Ba2YPd4Sn3 (space group P-4m2, tetragonal) was studied in DFT (r2SCAN), where its Ba 5d PDOS at EF (states/eV/Ba atom) equals 0.55, its Y 4d PDOS at EF (states/eV/Y atom) equals 0.59, its Pd 4d PDOS at EF (states/eV/Pd atom) equals 0.22, its Sn 5s PDOS at EF (states/eV/Sn atom) equals 0.040 and its Sn 5p PDOS at EF (states/eV/Sn atom) equals 0.66.
Li2U2ZrS6 (space group C2/m, monoclinic) was studied in hybrid DFT (HSE06), where its computed VBM–CBM gap equals 0.18 eV.
Ti2Nb5Rh (space group Pbam, orthorhombic) was studied in DFT (r2SCAN), where its 3d-projected electron count per Ti site in the occupied bands equals 2.8, its occupied Ti 3d band center relative to the Fermi level equals -1.47 eV, its 4d-projected electron count per Nb site in the occupied bands equals 4.3, its occupied Nb 4d band center relative to the Fermi level equals -1.81 eV, its 4d-projected electron count per Rh site in the occupied bands equals 8.2 and its occupied Rh 4d band center relative to the Fermi level equals -3.12 eV.
Within DFT (r2SCAN), the 119Sn Mössbauer effect in Ni3Sn2 (space group R-3m, rhombohedral) is found to have a mean isomer shift δ with respect to CaSnO3 or SnO2 of 1.67 mm/s.
double perovskite Sr2ScTaO6 (space group P21/c, monoclinic) was studied in DFT (r2SCAN), where its shear modulus of elasticity equals 91.3 GPa, its elastic modulus (E) equals 231 GPa, its Poisson's ratio equals 0.27, its ρ_calc equals 6.30 g/cm³, its inverse volume compressibility equals 165 GPa and its universal anisotropy index (5G_V/GR + KV/KR − 6) equals 0.03.
Sr2GeF8 (space group C2/m, monoclinic) was studied in DFT (r2SCAN), where its zz component of the Sr electric-field-gradient tensor in its principal axis system equals 7.99 ×10²¹ V/m², its EFG asymmetry (Sr) equals 0.27, its magnitude of e²qQ/h at the Sr site equals 58.9 MHz, its highest-frequency Sr NQR line equals 9.76 MHz, its zz component of the Ge electric-field-gradient tensor in its principal axis system equals -6.12 ×10²¹ V/m² and its EFG asymmetry (Ge) equals 0.22.
La3Sb2P (space group Fddd, orthorhombic) was studied in r2SCAN+rVV10, where its worst-axis ρ0λ equals 208 ×10⁻¹⁶ Ω m².
NiMn2Se3 (space group P21/m, monoclinic) was studied in r2SCAN+rVV10, where its DOS at the Fermi level equals 0.37 per eV per atom.
Within DFT (r2SCAN), Ba3Ga3Si2 (space group Cmcm, orthorhombic) is found to have an interband part of Im ε(ω) at a photon energy of 0.5 eV of 21, an interband part of Im ε(ω) at a photon energy of 0.75 eV of 22, an interband part of Im ε(ω) at a photon energy of 1 eV of 22, an interband part of Im ε(ω) at a photon energy of 1.25 eV of 16, an interband part of Im ε(ω) at a photon energy of 1.5 eV of 15 and an interband part of Im ε(ω) at a photon energy of 2 eV of 14.
BaAg8Zn4 (space group I4/mmm, tetragonal) was studied in DFT (r2SCAN), where its free-carrier plasma energy without interband screening equals 5.64 eV, its unscreened plasma energy (minimum over polarisation directions) equals 5.37 eV, its position of the lowest plasmon resonance equals 7.43 eV, its −ε1/ε2 at 633 nm equals 1.6, its αs (opaque sample) equals 21 % and its T_lum (film thickness 10 nm) equals 34 %.
RbC6HO4Cl2·2H2O (space group P21/c, monoclinic) was studied in r2SCAN+rVV10, where its Pugh ratio (K/G) equals 2.26, its longitudinal speed of sound equals 3.90 km/s, its vt equals 2.06 km/s, its vm equals 2.30 km/s, its TD equals 301 K and its minimum lattice thermal conductivity equals 0.86 W/(m K).
Within DFT (r2SCAN), Sc2IrSi2 (space group P4/mbm, tetragonal) is found to have a worst-axis ρ0λ of 21.0 ×10⁻¹⁶ Ω m².
Within hybrid DFT (HSE06), Tl3Pr2TbS6 (space group C2/m, monoclinic) (remark: 4f levels left out) is found to have a computed Eg (direct) of 2.68 eV, a computed fundamental gap including spin–orbit effects of 2.16 eV and a computed minimum direct band gap with spin-orbit coupling of 2.52 eV.
HfFePd6 (space group P4/mmm) was studied in DFT (r2SCAN), where its magnitude of the Fe spin magnetic moment with spin-orbit coupling equals 3.66 Bohr magnetons and its net spin magnetisation including spin-orbit coupling equals 4.54 μB per formula unit.
Mg2Ag2Au5 (space group P-1) was studied in DFT (r2SCAN), where its worst-axis ρ0λ equals 14.6 ×10⁻¹⁶ Ω m².
DyPdAl (space group Pnma, orthorhombic) was studied in DFT (r2SCAN) (remark: 4f levels left out), where its computed VBM–CBM gap equals 0.00 eV.
Within DFT (r2SCAN), Al2WO6 (space group P42/mnm) is found to have an electron effective mass of 1.00 m_0.
Within DFT (r2SCAN), Ac2HgIO8 (space group C2/m, monoclinic) is found to have a net spin magnetisation including spin-orbit coupling of 0.98 μB per formula unit.
Hf3Co2IrGa3 (space group P-62m, hexagonal) was studied in DFT (r2SCAN), where its worst-axis ρ0λ equals 24.1 ×10⁻¹⁶ Ω m² and its transport spin polarization Pt equals 12 %.
Within DFT (r2SCAN), Ta3MoGa2C2 (space group P3m1, trigonal) is found to have a λ_dip (reflectance) of 570 nm and a dip reflectivity R_dip of 45 %.
Within r2SCAN+rVV10, C28H24Cd2N6O12 (space group P-1, triclinic) is found to have an electron DOS effective mass of 11 m_0, a NC (300 K) of 9e+20 cm^-3, an energy of the next conduction band above the lowest one of 0.00 eV, a hole effective mass mh* of 5.7 m_0, a density of states effective mass of holes of 5.6 m_0 and a Nv at room temperature of 3.3e+20 cm^-3.
Within r2SCAN shifted to the HSE06 gap, Eu2Mg3H10 (space group C2/m, monoclinic) is found to have a principal refractive index at 589 nm (43° from a) of 2.28, a RI at 589 nm (22° from the c axis) of 2.30 and a n (E ∥ b, λ = 589 nm) of 2.32.
K2Pb2O3 (space group I213, cubic) was studied in hybrid DFT (HSE06), where its computed Eg (direct) equals 2.44 eV, its computed fundamental gap including spin–orbit effects equals 1.75 eV and its computed minimum direct band gap with spin-orbit coupling equals 1.77 eV.
Within r2SCAN+rVV10, C3H8MgN2O6 (space group P212121, orthorhombic) is found to have a mean net atomic charge of N from Bader analysis of -0.78 e, a mean net atomic charge of H from Bader analysis of 0.33 e, a mean net atomic charge of Mg from Bader analysis of 1.77 e, a mean net atomic charge of C from Bader analysis of 1.72 e and a mean net atomic charge of O from Bader analysis of -1.33 e.